Computed values

PBEsol run on Q³ α-cristobalite SiO2(101) surface (4.9 SiOH nm⁻²), band of the O-H stretch of hydrogen-bonded OH bonded to Si (one mode per cell) at the reacting site before the step Zn-O-H* + Hf(NMe2)4 → Zn-O-Hf(NMe2)3* + HNMe2 (earlier: ZnMe2 binds at O-H and loses Me as CH4, then H2O replaces the grafted group's Me with OH, releasing CH4), cell area 1.6 nm² (remark: such values missed their lab check in r2SCAN+rVV10) finished: ω_harm = 2626 cm^-1